## BSi2P (No. 122)
TPSSh results
calculated lowest direct band-gap energy E_dir: 0.844 eV

## MgZn7O8 (No. 156)
HSE06 results
calculated lowest direct band-gap energy E_dir: 2.819 eV

## Li2SiSSe2 (No. 44)
LDA results
CBM effective mass: 0.45 mₑ

## Mg2GeSiP4 (I-4)
PBEsol results
directional harmonic mean hole mass ⟨1/mh*⟩⁻¹: 0.335 mₑ
Hill-averaged shear modulus GH: 30.96 GPa
Hill Young's modulus EH: 81.20 GPa
elastic modulus C11: 114.0 GPa
elastic modulus C12: 52.51 GPa
elastic modulus C13: 61.08 GPa

## Li2GaScO4 (No. 82)
PBEsol results
bulk modulus K: 82 GPa

## Y2ZnSi2 (No. 71)
PET-MAD-S 1.6 (machine-learned potential) results
wavenumber of the lowest-lying optical phonon at the Brillouin zone centre (negative if imaginary): 100.5 cm-1

## CaMnBrCl5 (No. 1)
PBEsol+DMFT results
largest lasting magnetic moment of any d shell in the paramagnetic regime: 3.271 μ_B
largest instantaneous d-electron local moment: 3.479 μ_B

## PbCdSSe (No. 186), keeping the HgCdSSe lattice
LDA results
calculated electronic band gap: 0.28 eV